Calculated properties

amorphous InZnO_x (In/Zn = 1/3), O atom (bonded to 2 In and 2 Zn; to 2 In and 1 Zn without the defect; 3.36 Å from the defect) at interstitial H (charge +1; as a hydroxyl; nearest metals Zn at 2.4 Å, Zn at 2.4 Å, Zn at 2.5 Å, Zn at 2.5 Å and In at 3.0 Å) by r²SCAN (remark: not checked against measurements; a learned potential made the glass; includes a lasting rearrangement of the glass; without the cell's charged background, about 0.2 eV higher per unit of positive charge; with the core hole its sign may differ) → O 1s BE shift (initial state only) vs. mean O BE of the defect-free film 0.03 eV, initial-state oxygen 1s core-electron binding energy minus that of the same atom without the defect 0.27 eV
amorphous InZnO_x (In/Zn = 5/1), O atom (bonded to 4 In; 2.50 Å from the defect) at an O vacancy with one H 2.8 Å away (charge -1; as H on metal; the missing O was bonded to 3 In; the metals nearest to the vacant site are In at 1.5 Å, In at 1.9 Å, In at 2.3 Å, In at 2.8 Å and In at 3.4 Å) by r²SCAN (remark: not checked against measurements; a learned potential made the glass; metals trap two of the electrons, and in HSE06 such forms are almost never as stable as charge +1; without the cell's charged background, about 0.2 eV higher per unit of positive charge; with the core hole its sign may differ) → O 1s BE shift (initial state only) vs. mean O BE of the defect-free film -0.21 eV, initial-state oxygen 1s core-electron binding energy minus that of the same atom without the defect -0.29 eV
amorphous Ga2O3, O atom (bonded to 3 Ga; 3.69 Å from the defect) at interstitial H (charge +1; as a hydroxyl; nearest metals Ga at 2.3 Å, Ga at 2.4 Å, Ga at 2.4 Å, Ga at 2.5 Å and Ga at 2.9 Å) by r²SCAN (remark: not checked against measurements; a learned potential made the glass; without the cell's charged background, about 0.2 eV higher per unit of positive charge; with the core hole its sign may differ) → O 1s BE shift (initial state only) vs. mean O BE of the defect-free film 0.52 eV, initial-state oxygen 1s core-electron binding energy minus that of the same atom without the defect 0.28 eV
amorphous 2:1:3 indium-gallium-zinc oxide, O atom (bonded to 3 In and 1 Zn; to 3 In without the defect; 3.62 Å from the defect) at an O vacancy holding two H (charge +2; as one H on metal and a hydroxyl; the missing O was bonded to 2 In and 2 Zn; nearest metals In at 2.1 Å, In at 2.2 Å, Zn at 2.6 Å, Zn at 3.1 Å and Zn at 3.2 Å) by r²SCAN (remark: not checked against measurements; a learned potential made the glass; without the cell's charged background, about 0.2 eV higher per unit of positive charge; with the core hole its sign may differ) → O 1s BE shift (initial state only) vs. mean O BE of the defect-free film 0.25 eV, initial-state oxygen 1s core-electron binding energy minus that of the same atom without the defect 0.77 eV
amorphous InGaO_x (In/Ga = 1/5), O atom (bonded to 1 In and 2 Ga; 3.20 Å from the defect) (the lower in shift of 2 such) at an O vacancy (charge 0; the missing O was bonded to 3 Ga; nearest metals Ga at 1.4 Å, Ga at 1.6 Å, Ga at 2.8 Å, Ga at 3.2 Å and Ga at 3.4 Å) by r²SCAN (remark: not checked against measurements; a learned potential made the glass; with the core hole its sign may differ) → O 1s BE shift (initial state only) vs. mean O BE of the defect-free film -0.17 eV, initial-state oxygen 1s core-electron binding energy minus that of the same atom without the defect 0.07 eV
amorphous In-Ga oxide (In:Ga = 1:2), O vacancy (charge 0) by r²SCAN (remark: not checked against measurements; a learned potential made the glass; with the core hole its sign may differ; some sites may ionize in a larger cell; some sites include a lasting rearrangement of the glass) → initial-state O 1s binding energy shift (averaged over O atoms within 4 Å of the defect, relative to the same atoms in the defect-free structure, mean of 33 sites) 0.01 eV, initial-state O 1s BE shift (avg. over O within 4 Å of the defect vs. same atoms without it, min. of 33 sites) -0.24 eV, defect-induced change in the average initial-state 1s binding energy of the same oxygen atoms within 4 Å of the defect (maximum across 33 sites) 0.18 eV, 1σ scatter of initial-state O 1s core-level binding-energy shifts over 33 sites, each averaged over the O within 4 Å of the defect, with respect to the same atoms in the defect-free structure 0.09 eV
amorphous 1:2:1 indium-gallium-zinc oxide, O atom (bonded to 2 Ga and 1 Zn; 2.66 Å from the defect) at an O vacancy holding two H (charge +2; as one H on metal and a hydroxyl; the missing O was bonded to 2 In, 1 Ga and 1 Zn; nearest metals Zn at 2.0 Å, In at 2.2 Å, In at 2.3 Å, Ga at 2.5 Å and In at 3.4 Å) by r²SCAN (remark: not checked against measurements; a learned potential made the glass; without the cell's charged background, about 0.2 eV higher per unit of positive charge; with the core hole its sign may differ) → O 1s BE shift (initial state only) vs. mean O BE of the defect-free film 0.34 eV, initial-state oxygen 1s core-electron binding energy minus that of the same atom without the defect 0.46 eV
amorphous InGaO_x (In/Ga = 3/1), O atom (bonded to 3 In; 2.54 Å from the defect) at an O vacancy with one H 2.3 Å away (charge -1; as H on metal; the missing O was bonded to 4 In; the metals nearest to the vacant site are Ga at 1.6 Å, In at 2.2 Å, In at 2.3 Å, In at 2.6 Å and In at 3.7 Å) by r²SCAN (remark: not checked against measurements; a learned potential made the glass; it may ionize in a larger cell; metals trap two of the electrons, and in HSE06 such forms are almost never as stable as charge +1; without the cell's charged background, about 0.2 eV higher per unit of positive charge; with the core hole its sign may differ) → O 1s BE shift (initial state only) vs. mean O BE of the defect-free film 0.00 eV, initial-state oxygen 1s core-electron binding energy minus that of the same atom without the defect 0.30 eV